DFT results

| formula | case | functional | remark | density of electronic states g(E) within roughly 0.2 eV on either side of the Fermi level [states/eV per atom] |
|---|---|---|---|---|
| Ca2MgPt2 | (100)-oriented slab, approx. thickness 9 Å, Ba instead of the outermost Ca | HISS | doubtful | 0.397 |